According to vdW-DF-cx, Ir_Si[0] (site 2 of 2) in strontium calcium iridium silicide (SrCaIr₂Si₂) (space group No. 99) (simulation box of 24 atoms) has an electronic density of states near the Fermi level (within about 0.4 eV) of 0.515 states/eV per atom.